Simulation summary

uncharged aqueous species [Pt(CH2N5)(OH)(H2O)2], square planar, singlet, ligand bound by 1 ring N; ligand, in any protonation state: 5-aminotetrazolate by B3LYP-D4/C-PCM with no outer waters => largest harmonic wavenumber 3764 cm^-1
uncharged aqueous species [LaCl2(OH)(H2O)4], distorted pentagonal bipyramidal, singlet by B3LYP-D4/C-PCM with no outer waters => largest harmonic wavenumber 3872 cm^-1
uncharged aqueous species [Fe(C5H7O2)(OH)(H2O)2], distorted trigonal bipyramidal, quintet, ligand bound by 2 carbonyl O; ligand, in any protonation state: acetylacetonate by B3LYP-D4/C-PCM with no outer waters => largest harmonic wavenumber 3837 cm^-1
[WOCl2(OH)2(H2O)]⁻(aq), distorted Oh, 2S+1 = 2 by B3LYP-D4/C-PCM with no outer waters => largest harmonic wavenumber 3823 cm^-1
[Au(C3H3N2)2]⁻(aq), linear, singlet, ligand bound by 2 ring N; ligand, in any protonation state: imidazole by B3LYP-D4/C-PCM with no outer waters => largest harmonic wavenumber 3256 cm^-1
[TaO(H2SiO4)(OH)3(H2O)]²⁻ in aqueous solution, distorted octahedral, singlet, ligand bound by 1 O, protonated at O ×2; ligand, in any protonation state: silicate by B3LYP-D4/C-PCM with no outer waters => largest harmonic wavenumber 3829 cm^-1
[Ce(NO2)(H2O)7]²⁺ in aqueous solution, distorted capped square antiprismatic, doublet, ligand bound by 2 O; ligand, in any protonation state: nitrite by B3LYP-D4/C-PCM with no outer waters => largest harmonic wavenumber 3836 cm^-1
uncharged aqueous species [Te(C6H4O2)(OH)2], seesaw, singlet, ligand bound by 2 phenolic O; ligand, in any protonation state: catecholate by B3LYP-D4/C-PCM with no outer waters => largest harmonic wavenumber 3738 cm^-1